DFT results

DFT (r2SCAN) run on Co21Ta2B6 (Fm-3m) finished: ħω_p = 2.90 eV, root-mean-square Fermi velocity = 2.13 ×10⁵ m/s, bulk resistivity × electron mean free path = 15.9 ×10⁻¹⁶ Ω m², transport spin polarization = 52 %
DFT (r2SCAN) run on Sc5Zr5Bi6 (Amm2) finished: ħω_p = 2.71 eV, root-mean-square Fermi velocity = 3.47 ×10⁵ m/s, bulk resistivity × electron mean free path = 25.5 ×10⁻¹⁶ Ω m², lowest plasma frequency ω_p = 2.02 eV, largest principal plasma frequency = 3.63 eV, product of resistivity and electron mean free path along the most favourable axis = 16.1 ×10⁻¹⁶ Ω m²